First-principles data

According to a dielectric-dependent hybrid with spin–orbit coupling, SrGeO3/La0.5Bi0.5AlO3 on La0.5Bi0.5AlO3(001) has a VBO (SrGeO3 − La0.5Bi0.5AlO3) of -0.468 eV, a calculated bandgap of SrGeO3 of 2.65 eV and a calculated bandgap of La0.5Bi0.5AlO3 of 4.17 eV.
According to a dielectric-dependent hybrid with spin–orbit coupling, K0.5Na0.5TaO3/KTaO3 on LaScO3(001) has a VBO (K0.5Na0.5TaO3 − KTaO3) of 0.0184 eV, a calculated bandgap of K0.5Na0.5TaO3 of 3.73 eV and a calculated bandgap of KTaO3 of 3.65 eV.
According to a dielectric-dependent hybrid with spin–orbit coupling, the Ba0.5Ca0.5HfO3/KTaO3 interface (substrate: BaTiO3(001)) has a VBO (Ba0.5Ca0.5HfO3 − KTaO3) of -0.178 eV, a calculated bandgap of Ba0.5Ca0.5HfO3 of 5.93 eV and a calculated bandgap of KTaO3 of 3.77 eV.
At the HSE06 with spin–orbit coupling level, the InPSb (Sb fraction 0.0625)/CdSTe (Te fraction 0.125) interface (substrate: InP0.9375Sb0.0625(110)) shows a VBO (InP0.9375Sb0.0625 − CdS0.875Te0.125) of 0.642 eV, a calculated bandgap of InP0.9375Sb0.0625 of 1.11 eV and a calculated bandgap of CdS0.875Te0.125 of 1.65 eV.
According to HSE06 with spin–orbit coupling, the Cd0.25Mg0.75S0.9375Se0.0625/Al0.0625Ga0.9375P0.875Sb0.125 interface (substrate: Ge(110)) has a VBO (Cd0.25Mg0.75S0.9375Se0.0625 − Al0.0625Ga0.9375P0.875Sb0.125) of -2.00 eV, a calculated bandgap of Cd0.25Mg0.75S0.9375Se0.0625 of 3.61 eV and a calculated bandgap of Al0.0625Ga0.9375P0.875Sb0.125 of 1.63 eV.
At the HSE06 with spin–orbit coupling level, the Al0.375Ga0.625As0.3125P0.375Sb0.3125/HgMgS (Hg fraction 0.125) interface (substrate: Ge(110)) shows a VBO (Al0.375Ga0.625As0.3125P0.375Sb0.3125 − Hg0.125Mg0.875S) of 2.28 eV, a calculated bandgap of Al0.375Ga0.625As0.3125P0.375Sb0.3125 of 1.39 eV and a calculated bandgap of Hg0.125Mg0.875S of 3.42 eV.
According to a dielectric-dependent hybrid with spin–orbit coupling, the SrZrO3/PbZrO3 interface (substrate: NdScO3(001)) has a VBO (SrZrO3 − PbZrO3) of -1.35 eV, a calculated bandgap of SrZrO3 of 5.88 eV and a calculated bandgap of PbZrO3 of 3.32 eV.
According to a dielectric-dependent hybrid with spin–orbit coupling, β-Al0.75Ga1.25O3/β-Al0.75In0.5Ga0.75O3 on β-Ga2O3(010) (remark: this method failed a lab check: barrier for holes) has a VBO (β-Al0.75Ga1.25O3 − β-Al0.75In0.5Ga0.75O3) of -0.0309 eV.
At the a dielectric-dependent hybrid with spin–orbit coupling level, the β-(In0.125Ga0.875)2O3/β-Al1.25In0.25Ga0.5O3 interface (substrate: β-Ga2O3(010)) (remark: this method failed a lab check: barrier for holes) shows a VBO (β-(In0.125Ga0.875)2O3 − β-Al1.25In0.25Ga0.5O3) of 0.101 eV.
At the HSE06 with spin–orbit coupling level, the Hg0.25Mg0.75Se0.75Te0.25/In0.1875Al0.8125As0.375Sb0.625 interface (substrate: GaSb(110)) shows a VBO (Hg0.25Mg0.75Se0.75Te0.25 − In0.1875Al0.8125As0.375Sb0.625) of -1.19 eV, a calculated bandgap of Hg0.25Mg0.75Se0.75Te0.25 of 1.83 eV and a calculated bandgap of In0.1875Al0.8125As0.375Sb0.625 of 1.45 eV.
At the HSE06 with spin–orbit coupling level, the In0.75Al0.25As0.3125P0.125Sb0.5625/Hg0.3125Mg0.6875S0.125Te0.875 interface (substrate: MgSe0.1875Te0.8125(110)) shows a VBO (In0.75Al0.25As0.3125P0.125Sb0.5625 − Hg0.3125Mg0.6875S0.125Te0.875) of 0.820 eV, a calculated bandgap of In0.75Al0.25As0.3125P0.125Sb0.5625 of 0.211 eV and a calculated bandgap of Hg0.3125Mg0.6875S0.125Te0.875 of 1.55 eV.
At the HSE06 with spin–orbit coupling level, the AlN/AlGaN (Al fraction 0.5) interface (substrate: AlN(10−10)) (remark: this method failed a lab check: barrier for holes) shows a VBO (AlN − Al0.5Ga0.5N) of -0.458 eV.
At the a dielectric-dependent hybrid with spin–orbit coupling level, the β-(In0.125Ga0.875)2O3/β-Ga2O3 interface (substrate: β-(In0.125Ga0.875)2O3(−201)) (remark: this method failed a lab check: barrier for holes) shows a VBO (β-(In0.125Ga0.875)2O3 − β-Ga2O3) of 0.0569 eV.
According to HSE06 with spin–orbit coupling, the InGaN (In fraction 0.3125)/In0.3125Al0.375Ga0.3125N interface (substrate: Mg0.3125Zn0.6875O(0001)) (remark: this method failed a lab check: barrier for holes) has a VBO (In0.3125Ga0.6875N − In0.3125Al0.375Ga0.3125N) of 0.267 eV.
At the a dielectric-dependent hybrid with spin–orbit coupling level, β-Al0.25Ga1.75O3/β-In0.25Ga1.75O3 on β-Al0.5In0.25Ga1.25O3(−201) (remark: this method failed a lab check: barrier for holes) shows a VBO (β-Al0.25Ga1.75O3 − β-In0.25Ga1.75O3) of -0.123 eV.
At the HSE06 with spin–orbit coupling level, the GaSb/HgMgSe (Hg fraction 0.4375) interface (substrate: ZnTe(110)) shows a VBO (GaSb − Hg0.4375Mg0.5625Se) of 1.56 eV, a calculated bandgap of GaSb of 0.618 eV and a calculated bandgap of Hg0.4375Mg0.5625Se of 1.51 eV.
At the a dielectric-dependent hybrid with spin–orbit coupling level, the LaAl0.5Sc0.5O3/KNbO3 interface (substrate: La0.5Bi0.5Al0.5Sc0.5O3(001)) shows a VBO (LaAl0.5Sc0.5O3 − KNbO3) of -0.0578 eV, a calculated bandgap of LaAl0.5Sc0.5O3 of 6.43 eV and a calculated bandgap of KNbO3 of 2.97 eV.
According to a dielectric-dependent hybrid with spin–orbit coupling, the β-(Al0.125Ga0.875)2O3/β-(Al0.375Ga0.625)2O3 interface (substrate: β-Ga2O3(−201)) (remark: this method failed a lab check: barrier for holes) has a VBO (β-(Al0.125Ga0.875)2O3 − β-(Al0.375Ga0.625)2O3) of 0.0825 eV.
At the HSE06 with spin–orbit coupling level, the MgZnO (Mg fraction 0.125)/ZnO interface (substrate: GaN(0001)) (remark: this method failed a lab check: barrier for holes) shows a VBO (Mg0.125Zn0.875O − ZnO) of -0.106 eV.
At the a dielectric-dependent hybrid with spin–orbit coupling level, the β-Ga2O3/β-AlIn0.5Ga0.5O3 interface (substrate: β-Ga2O3(010)) (remark: this method failed a lab check: barrier for holes) shows a VBO (β-Ga2O3 − β-AlIn0.5Ga0.5O3) of 0.0365 eV.
At the HSE06 with spin–orbit coupling level, the ZnMgS (Zn fraction 0.25)/Ge interface (substrate: Ge(110)) shows a VBO (Zn0.25Mg0.75S − Ge) of -2.97 eV, a calculated bandgap of Zn0.25Mg0.75S of 3.98 eV and a calculated bandgap of Ge of 0.716 eV.
According to HSE06 with spin–orbit coupling, Ge/GaAs0.125P0.625Sb0.25 on GaAs(110) has a VBO (Ge − GaAs0.125P0.625Sb0.25) of 0.481 eV, a calculated bandgap of Ge of 0.711 eV and a calculated bandgap of GaAs0.125P0.625Sb0.25 of 1.55 eV.
At the a dielectric-dependent hybrid with spin–orbit coupling level, the β-(Al0.625Ga0.375)2O3/β-(Al0.25Ga0.75)2O3 interface (substrate: β-(Al0.25Ga0.75)2O3(001)) (remark: this method failed a lab check: barrier for holes) shows a VBO (β-(Al0.625Ga0.375)2O3 − β-(Al0.25Ga0.75)2O3) of -0.185 eV.
According to a dielectric-dependent hybrid with spin–orbit coupling, the KTaO3/AgTaO3 interface (substrate: SrTi0.75Ge0.25O3(001)) has a VBO (KTaO3 − AgTaO3) of -0.845 eV, a calculated bandgap of KTaO3 of 3.87 eV and a calculated bandgap of AgTaO3 of 3.24 eV.